Simulation summary

LAK with a full core hole on r2SCAN geometries gives an O atom (of a hydroxyl; neighbours Zn at 2.00 Å (which has 5 O), Zn at 2.07 Å (4 O), In at 2.16 Å (6 O); H at 0.994 Å; 0.99 Å from the defect) at interstitial H (charge +1; as a hydroxyl; nearest metals Zn at 2.3 Å, Zn at 2.4 Å, Zn at 2.5 Å, In at 2.5 Å and In at 2.7 Å) in amorphous InGaZnO4 (1 eV broadening, energy scale calibrated to ZnO's measured peak) (remark: such values missed their lab check; a learned potential made the glass) an O K-edge absorption onset at a cross section of 0.25 Mb of 534.07 eV, an O K-edge XAS centroid (528–548 eV) of 539.54 eV, a photon energy of the 1st of 2 absorption maxima at the oxygen K edge of 536.8 eV and an O K-edge XAS peak position (peak 2 of 2) of 539.8 eV.